DFT results

Calculations on ScCl2Br (C2/m) with PET-MAD-S 1.6+D3(BJ) (machine-learned potential) yield a bulk modulus of 15 GPa.
Calculations on FeMn<sub>4</sub>Ni<sub>15</sub> (#123) with MEAM (force field) yield a bulk modulus of 178 GPa.
Calculations on Ca<sub>2</sub>CdI<sub>6</sub> (#162) with MACE-MPA-0+D3(BJ) (machine-learned potential) yield a bulk modulus of 13 GPa.
With PET-OMAD-S (machine-learned potential), we obtain for Cl<sub>6</sub>CsPbTl (#149) a bulk modulus of 11 GPa.
Calculations on Pd3In (Fmmm) with PET-OMAD-S (machine-learned potential) yield a bulk modulus of 162 GPa.
Calculations on Ru4FeGa5 (P4/mmm) with MACE-MPA-0 (machine-learned potential) yield a bulk modulus of 155 GPa.
With PET-MAD-S 1.6 (machine-learned potential), we obtain for La<sub>3</sub>PS<sub>2</sub> (#12) a bulk modulus of 80 GPa.
With PBEsol, we obtain for BiIn<sub>2</sub>LiSSe (#44) a bulk modulus of 33 GPa.
With HSE06, we obtain for IrSb<sub>2</sub>Zr<sub>6</sub> (#189) a bulk modulus of 129 GPa.
With r²SCAN, we obtain for InPtTa (#216) a bulk modulus of 175 GPa.
With MACE-MPA-0 (machine-learned potential), we obtain for HfZrB4 (P6/mmm) a bulk modulus of 246 GPa.
Calculations on K4CdBi2 (R-3m) with PBEsol yield a bulk modulus of 12 GPa.
With PET-OMat-S (machine-learned potential), we obtain for Au<sub>2</sub>SeSiSrTe<sub>3</sub> (#1) a bulk modulus of 18 GPa.
With PET-MAD-S 1.6 (machine-learned potential), we obtain for NbTa<sub>2</sub>W<sub>5</sub> (#139) a bulk modulus of 191 GPa.
With PBEsol, we obtain for Al<sub>2</sub>C<sub>3</sub>InN<sub>3</sub>Si<sub>3</sub> (#157) a bulk modulus of 197 GPa.
Calculations on Al<sub>4</sub>MnRu<sub>5</sub> (#123) with PET-OMat-S (machine-learned potential) yield a bulk modulus of 191 GPa.
With PET-OMat-S (machine-learned potential), we obtain for CoNiCu2 (C2/m) a bulk modulus of 168 GPa.
Calculations on CrRu<sub>5</sub>V<sub>6</sub> (#71) with r²SCAN yield a bulk modulus of 269 GPa.
With PET-OMAD-S (machine-learned potential), we obtain for Au<sub>2</sub>Pd<sub>3</sub>Sn<sub>2</sub> (#12) a bulk modulus of 130 GPa.
With PBEsol, we obtain for Hg<sub>2</sub>MgS<sub>4</sub>Zn (#160) a bulk modulus of 62 GPa.
With MACE-MPA-0 (machine-learned potential), we obtain for Cd2Hg2SSe3 (P3m1) a bulk modulus of 41 GPa.
Calculations on TiAuIn (Cmcm) with r²SCAN yield a bulk modulus of 127 GPa.
Calculations on MgPb<sub>3</sub>S<sub>4</sub> (#166) with PBEsol yield a bulk modulus of 64 GPa.
Calculations on CoFePt<sub>6</sub> (#225) with PBEsol yield a bulk modulus of 259 GPa.
Calculations on Al<sub>2</sub>PbSnTi<sub>12</sub> (#156) with PBEsol yield a bulk modulus of 123 GPa.
Calculations on ZrPd6Au2 (C2/m) with PBEsol yield a bulk modulus of 192 GPa.
With PET-OMat-S (machine-learned potential), we obtain for Fe<sub>6</sub>IrRhTi<sub>8</sub> (#139) a bulk modulus of 181 GPa.
Calculations on Cu<sub>12</sub>W<sub>2</sub>Zn (#12) with PET-OMat-S (machine-learned potential) yield a bulk modulus of 151 GPa.
Calculations on GeHfNb<sub>2</sub>Si<sub>2</sub>Zr<sub>3</sub> (#38) with PET-MAD-S 1.6 (machine-learned potential) yield a bulk modulus of 130 GPa.
Calculations on Cu<sub>4</sub>Hg<sub>2</sub>S<sub>4</sub>SeSi<sub>2</sub>Te<sub>3</sub> (#1) with PET-OMat-S (machine-learned potential) yield a bulk modulus of 57 GPa.
Calculations on In2CrAlO6 (R3) with PBEsol yield a bulk modulus of 185 GPa.
With PBEsol, we obtain for BaBi<sub>2</sub>Li<sub>2</sub>Sr (#164) a bulk modulus of 31 GPa.